compound  space group  functional  result
In2SnTe4  C2/c  r2SCAN+rVV10  density 5.92 g/cm³; cohesive energy 3.02 eV/atom
KBr₃  Pnma, No. 62  PBE  volume 36.1 Å³/atom
double perovskite BiYBa₂O₆  Fm3̄m, No. 225  r2SCANh  calculated band gap 3.82 eV
FeSr₃O₅  Immm, No. 71  r2SCAN+U+rVV10  largest atomic moment 3.46 μB; magnetisation 0.37 T; size of the spin polarisation at Fermi level 100 %; lead of parallel spins over the best other order 5 meV per magnetic atom
CuAc₂CsS₄  Cmcm, No. 63  r2SCAN+rVV10  formation energy -1.94 eV/atom
NbRuK₂O₆  Fm3̄m, No. 225  r²SCAN  magnetisation 0.00 T; lead of parallel spins over the best other order -163.4 meV per magnetic atom
LaTiOsO6  C2/m  PET-OMat, quasi-harmonic to first order, on a structure that the potential relaxed and DFT didn't  mean linear thermal expansion at 300 K by a learned potential 7.2 10⁻⁶/K; mean linear thermal expansion from 300 to 1000 K by a learned potential 8.3 10⁻⁶/K; mean Grüneisen parameter at 300 K by a learned potential 1.33; thermal pressure coefficient at 300 K by a learned potential 3.30 MPa/K
W4FeNiB4  P4/mnc  r²SCAN  volume 10.4 Å³/atom